Computed values

The reaction [C2H3O2]* + Hf(NMe2)4 → NMe2* + [C2H3O2]Hf(NMe2)3 (Hf(NMe2)4 = tetrakis(dimethylamido)hafnium) at a full inhibitor layer of acetic acid (bound by AcOH + OH* → C2H3O2* + H2O; 3.4 per nm²), less one molecule per cell, on a-SiO2 slab with 4.1 surface OH per nm² (1.45 nm² cell) was studied in rev-vdW-DF2//r2SCAN+rVV10 (remark: not checked against measurements; an unconfirmed saddle; one patch of a glass that a learned potential made; the slab has a lower form), where its transition-state energy (relative to the separated reactants) equals -0.39 eV and its activation barrier (from the adsorbed state) equals 0.39 eV.
Within r2SCAN+rVV10, the reaction MoCl5 → MoCl4* + Cl* at a full inhibitor layer of benzenethiol (bound by PhSH + OH* → C6H5S* + H2O; 2.7 per nm²), less one molecule per cell, on a-Al2O3 slab with 7.2 surface OH per nm² (1.11 nm² cell) (remark: not checked against measurements; one patch of a glass that a learned potential made; the slab has a lower form) is found to have a transition-state energy (relative to the separated reactants) of -0.92 eV, an activation barrier (from the adsorbed state) of 0.77 eV, a shift of the transition-state energy by the inhibitor (inhibited less uninhibited surface, each at its best site) of 0.84 eV and a reaction energy (from the separated reactants to the adsorbed products) of -1.26 eV.
The reaction RuO4 → RuO3* + O* at a full inhibitor layer of pyrrole (bound by pyrrole → C4H4N* + ½ H2; 4.0 per nm²) on clean (111) surface of copper (1.48 nm² cell) was studied in optB88-vdW//r2SCAN+rVV10 (remark: not checked against measurements; its electronic state is in doubt; the inhibitors move aside, over an unknown barrier), where its transition-state energy (relative to the separated reactants) equals -1.34 eV, its activation barrier (from the adsorbed state) equals 1.18 eV and its shift of the transition-state energy by the inhibitor (inhibited less uninhibited surface, each at its best site) equals 0.56 eV.
The reaction O-H* + HfCpCl3 → O-Hf(C5H5)Cl2* + HCl (HfCpCl3 = trichloro(cyclopentadienyl)hafnium) at a full inhibitor layer of bis(dimethylamino)dimethylsilane (bound by SiMe2(NMe2)2 + H* → SiC4H12N* + C2H7N; 1.7 per nm²) on a-HfO2 slab with 6.7 surface OH per nm² (1.19 nm² cell) was studied in rev-vdW-DF2//r2SCAN+rVV10 (remark: not checked against measurements; from a constrained structure, not a true saddle; one patch of a glass that a learned potential made), where its transition-state energy (relative to the separated reactants) equals -0.08 eV, its activation barrier (from the adsorbed state) equals 0.41 eV and its shift of the transition-state energy by the inhibitor (inhibited less uninhibited surface, each at its best site) equals 0.87 eV.
Within optB88-vdW//r2SCAN+rVV10, the reaction [C5H7O2]* + Ru(EtCp)2 → EtCp* + [C5H7O2]Ru(EtCp)* (Ru(EtCp)2 = bis(ethylcyclopentadienyl)ruthenium) at a full inhibitor layer of acetylacetone (enol) (bound by Hacac → C5H7O2* + ½ H2; 3.3 per nm²), less one molecule per cell, on clean (110) surface of molybdenum (1.54 nm² cell) (remark: not checked against measurements; from a constrained structure, not a true saddle; the reference layer relaxed to a lower form) is found to have a transition-state energy (relative to the separated reactants) of 4.10 eV and an activation barrier (from the adsorbed state) of 5.08 eV.
The reaction Si-N + CH3OH → Si-OCH3 + H-N of one molecule with one Si-N bond in hydrogenated amorphous silicon carbonitride (SiCN:H) with 39% H (modelled as Si36N22C28H54) (at one 1.77 Å bond picked for a low transition state, with the attacked Si bonded to 2 N and 2 C, and the leaving N to 1 H and 2 Si at angles of 116° and 118° to the bond) was studied in r2SCAN on r2SCAN+rVV10 geometries (remark: barely checked against measurements; the glass is a bond-switching model; probably about 0.2 eV too low, to judge by coupled cluster on molecules; the attacked bond doesn't fully break), where its transition-state energy (relative to the free gas and the empty glass) equals 0.68 eV and its activation barrier (from the molecule's lowest state beside the bond) equals 0.94 eV.
Within HSE06-D3(BJ)//r2SCAN+rVV10, the reaction N-H* + MoO2Br2 → N-MoO2Br* + HBr at a full inhibitor layer of acetylacetone (enol) (bound by Hacac + NH2* → C5H7O2* + NH3; 3.4 per nm²), less one molecule per cell, on a-Si3N4 with an areal density of 4.3 per nm² for NH2 and 4.3 per nm² for NH (1.16 nm² cell) (remark: not checked against measurements; from a constrained structure, not a true saddle; its edge-sharing tetrahedra may be unusually reactive; one patch of a glass that a learned potential made; the products lie above the transition state; the slab has a lower form) is found to have a transition-state energy (relative to the separated reactants) of -0.01 eV and a shift of the transition-state energy by the inhibitor (inhibited less uninhibited surface, each at its best site) of 1.19 eV.
The reaction Mo(NtBu)2(NMe2)2 → Mo(NtBu)2(NMe2)* + NMe2* (Mo(NtBu)2(NMe2)2 = bis(tert-butylimido)bis(dimethylamido)molybdenum) at a full inhibitor layer of butanethiol (bound by BuSH → C4H9S* + ½ H2; 5.6 per nm²) on bare TiN(100) (1.78 nm² cell) was studied in optB88-vdW//r2SCAN+rVV10 (remark: not checked against measurements; a surface atom is drawn up, over an unknown barrier; from a constrained structure, not a true saddle; its electronic state is in doubt; the reference layer relaxed to a lower form), where its transition-state energy (relative to the separated reactants) equals 5.30 eV, its activation barrier (from the adsorbed state) equals 6.13 eV and its shift of the transition-state energy by the inhibitor (inhibited less uninhibited surface, each at its best site) equals 7.93 eV.
The reaction [CH3O3S]* + HfCp(NMe2)3 → NMe2* + [CH3O3S]Hf(C5H5)(NMe2)2* (HfCp(NMe2)3 = (cyclopentadienyl)tris(dimethylamido)hafnium) at a full inhibitor layer of methanesulfonic acid (bound by MeSO3H → CH3SO3* + ½ H2; 6.1 per nm²), less one molecule per cell, on clean (110) surface of tungsten (1.48 nm² cell) was studied in r2SCAN+rVV10 (remark: not checked against measurements; a lower path may exist; from a constrained structure, not a true saddle), where its transition-state energy (relative to the separated reactants) equals 4.87 eV and its activation barrier (from the adsorbed state) equals 5.73 eV.
Within rev-vdW-DF2//r2SCAN+rVV10, the reaction HfCp(NMe2)3 → C11H22HfN3* + H* (by C-H scission; HfCp(NMe2)3 = (cyclopentadienyl)tris(dimethylamido)hafnium) at a full inhibitor layer of HCOOH (bound by HCOOH → CHO2* + ½ H2; 7.6 per nm²) on clean (0001) surface of ruthenium (1.57 nm² cell) (remark: not checked against measurements; an unconfirmed saddle; the inhibitors move aside, over an unknown barrier) is found to have a transition-state energy (relative to the separated reactants) of 0.32 eV, an activation barrier (from the adsorbed state) of 1.23 eV and a shift of the transition-state energy by the inhibitor (inhibited less uninhibited surface, each at its best site) of 2.65 eV.
The reaction Si-O + HCl → Si-Cl + H-O of one molecule with one Si-O bond in phosphosilicate glass with one P to eight Si (modelled as Si32P4O74) (at one 1.63 Å bond picked as typical, with the attacked Si bonded to 4 O, and the leaving O to 2 Si at an angle of 156° to the bond) was studied in r2SCAN on r2SCAN+rVV10 geometries (remark: barely checked against measurements; the glass is a bond-switching model; probably about 0.2 eV too low, to judge by coupled cluster on molecules; the highest of 3 saddles; a higher saddle may lie on the way), where its transition-state energy (relative to the free gas and the empty glass) equals 2.10 eV and its activation barrier (from the molecule's lowest state beside the bond) equals 2.30 eV.
The reaction O-H* + Hf(NMe2)4 → O-Hf(NMe2)3* + HNMe2 (Hf(NMe2)4 = tetrakis(dimethylamido)hafnium) at a full inhibitor layer of (dimethylamino)trimethylsilane (bound by SiMe3(NMe2) + H* → SiC3H9* + C2H7N; 3.4 per nm²), less one molecule per cell, on a-TiO2 slab with 4.1 surface OH per nm² (1.46 nm² cell) was studied in rev-vdW-DF2//r2SCAN+rVV10 (remark: not checked against measurements; one patch of a glass that a learned potential made), where its transition-state energy (relative to the separated reactants) equals -0.71 eV, its activation barrier (from the adsorbed state) equals 0.10 eV, its shift of the transition-state energy by the inhibitor (inhibited less uninhibited surface, each at its best site) equals 1.06 eV, its reaction energy (from the separated reactants to the adsorbed products) equals -1.80 eV and its reaction energy (from the separated reactants to the separated products) equals -1.20 eV.